| crystal | system | functional | remark | result |
|---|---|---|---|---|
| near-interfacial interstitial C in a stack of nitrided SiO$_2$ on the polar faces of 4H-SiC | 0.6 Å into the amorphous SiO2 from interface 2, the C face, (000-1), of 4H-SiC against nitrided SiO2, bonded to 1 C + 3 Si at charge +2, bonded to 1 C + 2 Si at charge -4 | r²SCAN | one site in one model; shallow levels aren't counted; includes a wider rearrangement of the stack | stable charge across the gap of 4H-SiC 0.00 e |
| protolytic elimination of HCl from Hf(OH)$_2$Cl$_2$ + H$_2$O to form Hf(OH)$_3$Cl in the gas phase | - | CCSD(T)//ωB97X-D3(BJ) | the same calculation in ωB97M-V missed its lab check on transition metals' reaction enthalpies | reaction enthalpy at 298 K 28.0 kJ/mol |